DFT results

Li$_{16}$Mn$_7$ZrTe$_8$O$_{48}$ in R3; r2SCAN+U; shear modulus 113 GPa; Young's modulus 272 GPa
zincblende BePo; DD-r2SCANH with spin-orbit coupling; calculated band gap 1.6 eV
BaZnBi$_2$ in I4/mmm; r²SCAN; density 7.96 g/cm³; energy above competing phases 1 meV/atom; cohesive energy 2.63 eV/atom; states at Fermi level 0.15 per eV per atom [lab value: density 7.98 g/cm³ (SrZnBi2 type, single crystal, X-ray density, X-ray diffraction)]
BaCdS$_2$ in Pnma; HSE06; calculated band gap 2.6 eV
Cs$_2$MgF$_4$ in I4/mmm; HSE06; calculated least direct gap 8.76 eV
rhombohedral GeTe, compare: structure; RPBE against the same structure relaxed again; energy in RPBE above the lower structure in its try's report 43 meV per atom
La$_2$Pd$_4$Zn$_5$ in Fmmm; r²SCAN; surface energy of the lowest termination of the easiest face 0.95 J/m²; work function of the lowest termination of the easiest face 2.54 eV
TiSn$_{23}$Ge$_8$Te$_{32}$ in Cm; r2SCAN+rVV10 (remark: the magnetic order is undecided); largest atomic moment 1.61 μB; magnetisation 0.01 T; lead of parallel spins over the best other order 0.0 meV per magnetic atom
layered perovskite K$_2$MgF$_4$; r²SCAN; net moment 0.0 μB per atom
LiMnTiO$_4$ in P4$_3$22; r2SCAN+U; net moment 0.0 μB per atom
Ir3Sn4 in Pnma, (201) surface; PBEsol; work function 4.5 eV
BaYTl$_2$ in P4/mmm; r2SCAN+rVV10; net moment 0.0 μB per atom
Sc4AsTe3 in Cmmm; r2SCAN+rVV10; bulk modulus 73 GPa
Ga$_3$Tc(NO$_2$)$_4$(NO$_3$)$_{16}$ in I$\bar{4}$; r2SCAN+rVV10; shear modulus 9 GPa; Young's modulus 24 GPa
Ta2GeC in P63/mmc; r²SCAN; net moment 0.0 μB per atom
MgScGaO4 in R3m, (10-14) surface; r²SCAN; surface energy 1.5 J/m²